Calculated properties

The reaction Sb(CH3)3(g) → Sb(CH3)2* + CH3* (dissociative adsorption; Sb(CH3)2 goes to the P atom and CH3 to the Ga atom) at two bonded surface atoms (bare Ga and bare P) on clean GaP(110) (1.25 nm² cell) was studied in r2SCAN+rVV10, where its equilibrium length of the product's newly created Sb-P bond equals 2.55 Å and its equilibrium length of the product's newly created C-Ga bond equals 1.98 Å.